First-principles data

## freestanding (111) membrane of 5 cation layers taken from the rhombohedral R3 polymorph of HfO2, 5.1 × 5.1 × 5.1 Å cell setting, extra F⁻ on the positive side and F in place of O on the negative side, 1 each per 44 Å² cell
PBEsol on r2SCAN+rVV10 geometries results
remark: not checked against measurements; it may have no barrier to the lower form; rough, as the bare film leaves this phase; only metastable
reaction energy per pair of surface charges added to the bare film, consuming HF and releasing H2O (negative = favorable): -2.245 eV